First-principles data

compound  symmetry  system  functional  formation energy of a 5 nm nanoparticle from MLIP-relaxed slabs (no DFT relaxation) [eV atom⁻¹]
B2 RuTi  Pm-3m  -  r²SCAN, with faces that a learned potential relaxed and DFT didn't  -0.473
Be10Se11  C2/m  -  r²SCAN+rVV10, with faces that a learned potential relaxed and DFT didn't  -0.766
Hf4OV2  Fd-3m  -  r²SCAN, with faces that a learned potential relaxed and DFT didn't  -0.507
CsSb2Sc6Te7  P-31m  -  r²SCAN+rVV10, with faces that a learned potential relaxed and DFT didn't  -1.202
AlCo2Nd2  P4/mbm  face: (0 0 1)  r²SCAN, with faces that a learned potential relaxed and DFT didn't  0.119
Pd9Se  P4/nmm  -  r²SCAN+rVV10, with faces that a learned potential relaxed and DFT didn't  0.079
Mo3O10Rb2  Pnma  -  r²SCAN+U+rVV10, with faces that a learned potential relaxed and DFT didn't  -2.016
BiLa2O7Ta  C2221  -  PBEsol, with faces that a learned potential relaxed and DFT didn't  -2.759